Simulation summary

At the r2SCAN level, CaFe3O6 (#12) (remark: the magnetic order is undecided) shows a magnetic moment per atom of 0.40 μB/atom. At the r2SCAN level, CuSn3S6 (#164) shows a magnetic moment per atom of 0.00 μB/atom. According to r²SCAN+U, nickel trifluoride (#148) has a density of 4.48 g/cm3. According to HSE06, Ag2NbSbO6 (#74) has a calculated band gap Eg of 2.70 eV. According to r²SCAN+U, Ni3MnCl8 (#166) has a density of 3.34 g/cm3 and an energy relative to competing phases of 9 meV per atom. At the r²SCAN+U level, Co2O3 (R-3c) shows an elastic shear modulus of 172.3 GPa and a Young's modulus E of 428 GPa. According to r²SCANh, AlSi4C4N (I-4) has a calculated band gap Eg of 2.60 eV. At the HSE06 level, ordered Rb0.5K1.5PtTe2 (#8) shows a calculated band gap Eg of 1.93 eV. At the r2SCAN level, Ni2BeGe (#225) shows a discrepancy between the Ni d states below the Fermi level and those of Pd of 0.29 eV. At the r2SCAN level, NbBi2 (C2/m) shows a K0 of 83 GPa. According to r²SCANh, B3 zinc oxide has a formation enthalpy of -1.66 eV atom⁻¹. Experiment gives ZnO (P63mc) a formation enthalpy of -348.28 kJ/mol (298.15 K). According to r2SCAN, YAuSi (P-6m2) has a formation enthalpy of -0.91 eV atom⁻¹. According to HSE06, NaLuCl4 (P2/c) has a calculated band gap Eg of 6.41 eV. At the r²SCAN+D4 level, H2Cl2O5 (#1) shows a formation enthalpy of -0.24 eV atom⁻¹. According to r2SCAN, Li4Ni3ScO8 (#166) has a density of 4.49 g/cm3, an energy relative to competing phases of 54 meV per atom and a crystal binding energy relative to isolated atoms of 4.86 eV atom⁻¹. According to r2SCAN, ZnWN2 (#194) has a density of 11.71 g/cm3 and a crystal binding energy relative to isolated atoms of 5.17 eV atom⁻¹.